First-principles data

Crystal; Symmetry; Case; Functional; Remark; WF [eV]
(101)-oriented CuSn4 surface; P4/nbm; 8.6 Å film; PBEsol; -; 4.08
(100)-oriented ZrCoSi surface; P4/nmm; 13.0 Å film; r2SCAN+rVV10; -; 3.97
(110)-oriented RuPtP surface; F-43m; 7.8 Å film; r²SCAN; -; 4.82
(110)-oriented Ru4NiAl5 surface; P4/mmm; 8.4 Å film; HSE06; -; 4.91
(100)-oriented AgAl3 surface; P4/nmm; 10.1 Å film; HISS; -; 4.18
Ba2AuCu; R3m; (11-20) surface, 6.8 Å film; r2SCAN+D4; -; 2.56
MgSc4Ag; -; (101) surface slab, about 13 Å thick, with Zr for the outermost Sc; vdW-DF-C09; -; 3.01
(100)-oriented LaIrRhSnP surface; P4/nmm; 8.2 Å film; r²SCAN; -; 3.93
(110)-oriented IrNi4 surface; I4/m; 11.9 Å film; r²SCAN; doubtful; 4.39
(10-10)-oriented CaPtSn surface; P-62m; 6.4 Å film; SG4; -; 2.63
LaYRhCu; F-43m; (110) surface, 9.9 Å film; PBEsol; -; 2.84
Ta5Pt; C2/m; (100) surface, 9.6 Å film; r²SCAN; doubtful: the cells may differ in a second way, such as a distortion that only some of them made, so their differences needn't come from the stated change; 4.04